Computed values

[DFT-r2SCAN] liberite (lithium beryllium silicate): net magnetization = 0.00 Bohr magnetons per atom
[DFT-r2SCAN] chalcopyrite LISe: net magnetization = 0.00 Bohr magnetons per atom
[DFT-r2SCAN] ThNi2In2 (space group C2/m): net magnetization = 0.00 Bohr magnetons per atom
[vdW-DF3-opt2] Sn2Te3 (space group R-3m): net magnetization = 0.00 Bohr magnetons per atom